DFT results

According to HSE06@PBE, AlIn₅P₆ (space group Pm) (biaxial ε_∥ = +1%, (001) plane) has a calculated energy band gap of 1.35 eV.
According to PBEsol0, CuLiO₂ (space group C2/m) has a calculated energy band gap of 3.00 eV.
According to DFT-PBE, FeNiB2 (space group I-4m2) (-2.4% biaxial strain in the (001) plane) has a calculated energy band gap of 0.00 eV.
At the DFT-PBEsol level, HgZn3S4 (space group Pm) (at 4.5 GPa) shows a calculated energy band gap of 1.23 eV.